Calculated properties

[r2SCAN+rVV10] Au(111)/Y₂SiO₅(1̄11) (remark: this method failed a lab check: a work of adhesion's change between two substrates): work of separation = 0.82 J/m², work of adhesion (at most twice the metal's surface energy) = 0.82 J/m², contact angle = 109 degrees
[r2SCAN+rVV10] C2/m In2Si2O7(110) on P-3m1 HfSe2(0001): work of separation = 0.36 J/m², shortest distance across = 2.96 Å, interface dipole = 0.70 eV
[r2SCAN+rVV10] InGaN₂(100) [wurtzite (11-20)] on AlInAs₂(112) [zincblende (110)]: work of separation = 1.42 J/m², shortest distance across = 1.86 Å, interface dipole = -0.43 eV
[r2SCAN+rVV10] Au(001)/La₂O₃(0001) (remark: this method failed a lab check: a work of adhesion's change between two substrates): work of separation = 0.84 J/m², work of adhesion (at most twice the metal's surface energy) = 0.84 J/m², contact angle = 113 degrees
[r2SCAN+rVV10] AuSn(101̄0) on SrPd₂(100): work of separation = 2.35 J/m², shortest distance across = 2.65 Å, contact potential = 1.16 eV
[r2SCAN+rVV10] Nb(110)/Ti₂N(101): work of separation = 3.58 J/m², work of adhesion (at most twice the metal's surface energy) = 3.58 J/m², contact angle = 64 degrees, spacing = 1.89 Å
[r2SCAN+rVV10] Ti₃Se₄(101̄0) on ScAl₃(110): work of separation = 1.66 J/m², shortest distance across = 2.54 Å, contact potential = 0.09 eV
[r2SCAN+rVV10] Pd₂B(110) on monoclinic ZrO₂(111̄) (remark: this method failed a lab check: work of separation): work of separation = 0.95 J/m²
[r2SCAN+rVV10] Ge(111) on Si(111): work of separation = 3.54 J/m², shortest distance across = 2.39 Å, interface dipole = 0.56 eV
[r2SCAN+rVV10] CaO₂(001) on BaSnF₆(101̄0): work of separation = 0.42 J/m², shortest distance across = 2.37 Å, interface dipole = -0.36 eV
[r2SCAN+rVV10] CuAu₃(110) on CdP₂(100) (remark: this method failed a lab check: work of separation): work of separation = 1.65 J/m²
[r2SCAN+rVV10] K₂SiF₆(110) on CsS(011): work of separation = 0.23 J/m², shortest distance across = 2.83 Å, interface dipole = 0.69 eV